Q: What does LAK on r2SCAN geometries give for an O atom (bonded to 2 Ga and 1 Zn; 2.53 Å from the defect) at interstitial H (charge -1; as a hydroxyl; nearest metals Zn at 2.2 Å, Ga at 2.4 Å, Ga at 2.6 Å, In at 2.7 Å and Ga at 3.1 Å) in glassy InGaZnO<sub>4</sub> (remark: such values missed their lab check; a learned potential made the glass; the structure isn't a minimum in HSE06; metals trap two of the electrons, and in HSE06 such forms are almost never as stable as charge +1; includes a lasting rearrangement of the glass; the sign means little, as η is near 1)?
A: The C_Q(¹⁷O) is -5.43 MHz.